Q: What does DFT (PBEsol) give for a (100)-oriented surface of strontium cerium iodide SrCeI4 in C2/c, No. 15 (8.3 Å film)?
A: The net magnetization is 0.21 μB/atom.

Q: What does hybrid DFT (HSE06) give for a neutral Au antisite on the Cu site (next to 1 Au and 11 Cu) in intermetallic AuCu4 in Immm, No. 71 (35-atom cell, Cu-rich) (remark: doubtful: it includes the strain energy of another functional's geometry)?
A: The E_form is 0.08 eV.

Q: What does DFT (PBEsol) give for the neutral N interstitial in intermetallic CrNi14Cu in P4/mmm, No. 123 (32-atom cell, from the pure elements)?
A: The E_form is 0.19 eV.

Task: estimate the DFT (PBEsol) result for a sheet of Sb2SSeTe.
Answer: length of lattice vector a 4.036 Å, lattice constant b 6.982 Å and vertical distance between the top and bottom atoms 6.978 Å

Task: estimate the DFT (r2SCAN) result for Cr substituting for Si in ditantalum silicide in I4/mcm, No. 140 (1 in 8).
Answer: length of lattice vector a 6.188 Å, unit cell dimension c 5.041 Å, average of the 10 shortest interatomic distances from the doping site 2.584 Å and per-atom volume change ΔV/V_0 0.473 %

Q: What does MGGAC give for intermetallic CaPt4Au8 in C2/m, No. 12?
A: The density of states within about 0.4 eV of the Fermi energy is 0.397 states/eV per atom.

Task: estimate the DFT (PBEsol) result for a neutral vacant C site (next to 3 Hf and 3 Nb) in hafnium niobium carbide Hf2Nb2C3 in P-1, No. 2 (35-atom cell).
Answer: density of states within about 0.4 eV of the Fermi energy 0.381 states/eV per atom

Q: What does hybrid DFT (HSE06) give for a neutral Sb antisite on the As site (site 1 of 2) in ordered AlP0.2As0.4Sb0.4 in R3m, No. 160 (70-atom cell, from the pure elements) (remark: doubtful: it includes the strain energy of another functional's geometry)?
A: The E_form is 0.67 eV.